Computed values

formula	symmetry	case	theory	remark	result
Cl on Co sites at the coincidence-matched Ru(0001)/B20 CoSi(001) interface	-	1 solute per 0.96 nm², 5:15 surface unit cell match, twist angle 11.6°, Ru strain 2.5% and -1.4%	DFT (PBEsol)	not checked against measurements; an idealized interface, with no sites tried inside the Ru; the interface was relaxed in a higher electronic state	segregation energy at the most stable site, relative to a substitutional site in bulk CoSi (negative = favorable segregation) -2.74 eV
a shorted capacitor of polar (Pca21) Hf0.5Zr0.5O2 (001) between Mo(110) electrodes	-	8 cation planes thick, ordered alloy, bcc Mo strained to fit the film, abrupt single-domain model, polarization counted from cubic fluorite, with Al in place of the metal of the electrode's first plane at its top interface, polarized toward the top interface	LDA on r2SCAN+rVV10 geometries	not checked against measurements	n-type barrier-height shift at the top interface compared with the unmodified one -0.82 eV
gaseous LaCl2(OEt)⁻	-	doublet, anion of: dichloro(ethoxo)lanthanum	ωB97X-D3(BJ)	-	vibrational zero-point energy 1.930 eV
cubic calcium difluoride	-	gold interstitial defect, chemical potentials referenced to the elemental phases	HSE06 hybrid DFT	a lower state may be missing; not checked against measurements	formation energy for EF in the middle of the band gap 5.49 eV; equilibrium charge state for a mid-gap Fermi level 1 e; formation energy at the VBM for charge state +1 0.77 eV
monoclinic Al7BN8	#8	arsenic interstitial defect, atomically ordered alloy	r2SCAN meta-GGA	-	nearest-neighbour distance dNN of As (neighbour: N), charge +1 1.94 Å
cubic boron nitride	-	zinc interstitial defect, charge state 0, defect concentration 1×10²⁰ cm⁻³, T = 300 K, within the RTA	HSE06 (partly with r2SCAN force constants) + T-matrix and Boltzmann transport	the same calculation in r2SCAN missed its lab check; from a small supercell, whose images affect the defect strongly	50% accumulation frequency of the lattice thermal conductivity 10 THz; phonon MFP at 50% thermal conductivity accumulation 70 nm
β-Ga2O3	C2/m	In on Ga's site next to Mg on Ga's site, charge +1, spin 1, on the Ga site with 6 O at a mean 2.00 Å and the Ga site with 6 O at a mean 2.00 Å, about C1 symmetry, nucleus: Ga with 4 O at 1.81 to 1.91 Å, 3.65 Å from the atom with the most spin	HSE06 hybrid DFT	-	⁶⁹Ga nuclear quadrupole coupling eQV_zz/h 32.4 MHz; asymmetry parameter of the electric-field-gradient (EFG) tensor 0.22; local spin population from Voronoi analysis -0.005 electrons; local s-channel spin population (PAW-sphere projection) -0.005 electrons; p-orbital spin population in the atom's PAW sphere -0.010 electrons; integrated d spin density inside the atomic PAW sphere 0.006 electrons
a parallel bilayer of GaSe-type InS on SnSe2 in AbC CaaC stacking	-	sites lettered from the bottom, anions in capitals, strained to a common lattice	r2SCAN+rVV10	not checked against measurements	energy relative to AbC AbbA stacking 79.93 meV per unit cell; interlayer distance between facing atomic planes 3.824 Å; out-of-plane potential difference (top minus bottom, in vacuum) 7.4 mV
bare bixbyite In2O3(111)	-	ligand transfer O* + SiF4 → O-SiF3* + F*, which hands F to a top In atom (originally bonded to 5 O), 1.78 nm² cell	r2SCAN+rVV10	the saddle covers only a later part of the step	ΔE_ZPE for the barrier measured from the adsorbed state -0.02 eV; ZPE correction to the transition-state energy (vs. separated reactants) 0.01 eV
SeOF2(s)	-	molecular crystal, space group Pca21, 4 formula units per primitive cell	rev-vdW-DF2	this method missed its lab check on differences between like compounds; melting and decomposition are ignored; the crystal's bond lengths may be wrong, to judge by measurements; this functional's sublimation energies depend on the pseudopotentials	log10 VP (Pa, -50 °C) -0.1; log10 VP (Pa, 0 °C) 2.5; log10 VP (Pa, 25 °C) 3.5; log10 VP (Pa, 50 °C) 4.4; sublimation temperature T_sub at a vapour pressure of 1 mmHg 264 K
low-density amorphous InGaZnO4 (5.53 g/cm³)	-	Zn atom (bonded to 3 O; 3.89 Å from the defect) at an O vacancy holding one H (charge -1; as H on metal; the missing O was bonded to 1 Ga and 2 Zn; nearest metals Zn at 1.2 Å, Zn at 1.8 Å, Ga at 1.9 Å, Zn at 3.3 Å and Ga at 3.8 Å)	LAK on r2SCAN geometries	such values missed their lab check; a learned potential made the glass; it may ionize in a larger cell; metals trap two of the electrons, and in HSE06 such forms are almost never as stable as charge +1	nuclear quadrupole coupling constant C_Q of ⁶⁷Zn 55.0 MHz
gas-phase ligand exchange Cu(P(CH3)3)(acac) + AlCl3 → Cu(P(CH3)3)Cl + Al(acac)Cl2	-	acac: acetylacetonate	PW6B95-D3(BJ)//ωB97X-D3(BJ)	not checked against measurements; a lower saddle may exist	ΔH‡ (298 K, singlet path, vs. separated reactants) -176.1 kJ/mol